formula	space group	theory	n_a(589 nm)	refractive index n_b at 589 nm	index of refraction for c-polarized light (589 nm)
RhGeTe	Pbca	r2SCAN shifted to the HSE06 gap	4.62	4.91	5.22